{"formula": "HgPbTl2O2", "sg": "P21/m, No. 11", "xc": "r2SCAN+rVV10", "volume [Å³/atom]": 23.8}
{"formula": "AlCu4", "sg": "P21/m, No. 11", "xc": "r2SCAN", "volume [Å³/atom]": 11.9}
{"formula": "ScPd6Au", "sg": "P4/mmm", "xc": "r2SCAN", "volume [Å³/atom]": 15.6}
{"formula": "Mn2InO5", "sg": "Pbam", "xc": "r2SCAN+U", "volume [Å³/atom]": 10.7}
{"formula": "Cd3Cu2P10", "sg": "R3m, No. 160", "xc": "r2SCAN", "volume [Å³/atom]": 19.3}
{"formula": "LiTl2YCl6", "sg": "P21/c", "xc": "r2SCAN+rVV10", "volume [Å³/atom]": 26.1}
{"formula": "BiSrCs", "sg": "P4/nmm, No. 129", "xc": "r2SCAN+rVV10", "volume [Å³/atom]": 49.2}
{"formula": "Ti3Zn2Ga2", "sg": "Cmmm", "xc": "r2SCAN", "volume [Å³/atom]": 15.2}
{"formula": "CeY3N4", "sg": "P2/c", "xc": "r2SCAN", "volume [Å³/atom]": 15.1}
{"formula": "Fe8Mo3W", "sg": "R3m, No. 160", "xc": "r2SCAN", "volume [Å³/atom]": 12.9}
{"formula": "Ga3Y8Te4Se", "sg": "R-3m, No. 166", "xc": "r2SCAN+rVV10", "volume [Å³/atom]": 27.2}
{"formula": "NdRhSi2", "sg": "Cmcm", "xc": "r2SCAN", "volume [Å³/atom]": 18.6}
{"formula": "MnNiGa2", "sg": "P4/mmm", "xc": "r2SCAN", "volume [Å³/atom]": 12.9}
{"formula": "Al2Ni3", "sg": "P4/mmm, No. 123", "xc": "r2SCAN", "volume [Å³/atom]": 11.5}
{"formula": "Ni4LaGe", "sg": "Cmmm, No. 65", "xc": "r2SCAN", "volume [Å³/atom]": 14.5}
{"formula": "Pu2MgCl6", "sg": "C2/m, No. 12", "xc": "r2SCAN+rVV10", "volume [Å³/atom]": 26.2}